DFT results

| compound | space group | system | functional | remark | electron effective mass m* [m_e] |
|---|---|---|---|---|---|
| C8H6N2O2Se4 | P-1, No. 2 | biaxial ε_∥ = -0.8%, (100) plane | DFT-LDA | doubtful | 0.59 |
| Al4GaSb5 | I-4 | - | vdW-DF3-opt1 | doubtful | 0.06 |
| BaSr2Lu2O6 | I4/mmm, No. 139 | at the lattice parameters of BaSr2Sc2O6 | DFT-LDA | - | 1.03 |
| ZrPtS4 | P2/m, No. 10 | biaxial ε_∥ = +2%, (100) plane | rev-vdW-DF2 | - | 0.44 |
| Sr2TaNbN2O4 | P4cc, No. 103 | P = 7.5 GPa | r2SCAN meta-GGA | - | 0.56 |
| RbK2Cu3Bi2 | R-3m, No. 166 | - | DFT (PBEsol) | - | 0.29 |
| C2H7N3S2 | P-1 | at 3 GPa | HSE06+D3(BJ) | doubtful: the cell may not be fully relaxed | 1.50 |
| Ge2Bi2Se5 | - | 2D form, both in-plane lattice constants changed by -0.5% | r2SCAN meta-GGA | - | 0.13 |
| fluorine (F) | Pbca, No. 61 | - | HSE06+D3(BJ) | - | 3.05 |
| NaMg2AlSeS3 | Cm | +2% biaxial strain in the (010) plane | r2SCAN meta-GGA | - | 0.29 |
| Sr2CoNbO6 | Fm-3m | - | r2SCAN meta-GGA | doubtful | 0.50 |
| Sr3Bi2O4Te2 | R-3m, No. 166 | - | r2SCAN+D4 | - | 0.48 |
| Ir2BiAsS2 | P21, No. 4 | - | vdW-DF-C09 | - | 0.55 |
| Cs2HgSe2 | C2/m, No. 12 | at the lattice parameters of Cs2HgPo2 | DFT (PBEsol) | doubtful: a control may not isolate what it is meant to, or may not be quite as described | 0.40 |
| C5FeSe5 | C2/c, No. 15 | biaxial ε_∥ = +1%, (100) plane | r2SCAN+rVV10 | doubtful | 2.85 |
| Zr4Pt4SnGeSi2 | Pm | +1.2% uniaxial strain along [001] | r2SCAN meta-GGA | doubtful | 1.07 |
| lanthanum oxyorthosilicate (La2SiO5) | C2/c, No. 15 | biaxial ε_∥ = +3%, (001) plane | HSE12s | - | 0.66 |
| CdSiN2 | I-42d | +2.4% biaxial strain in the (001) plane | GLLB-SC | - | 0.32 |
| alpha-PbO | P4/nmm | -1% uniaxial strain along [100] | r2SCAN+rVV10 | - | 0.32 |
| C5H6N2O5 | P-1, No. 2 | - | r2SCAN+D3(BJ) | doubtful | 6.05 |
| GaSc3N4 | Imm2, No. 44 | - | GAM | - | 0.31 |
| NaSnF2Br | P21/m, No. 11 | at the lattice parameters of NaSnF2Cl | TM | - | 0.69 |
| InGaO3 | Cmc21, No. 36 | biaxial ε_∥ = +2%, (010) plane | r2SCAN+D3(BJ) | - | 0.22 |
| Ga2B2N3As | Imm2, No. 44 | at the lattice parameters of Al2B2N3As | r2SCAN+rVV10 | doubtful | 0.90 |